Calculated properties

Formula; Symmetry; Functional; Density of states within about 0.2 eV of the Fermi level [states/eV per atom]
MoNb2S5Se; Cm; DFT-LDA; 0.361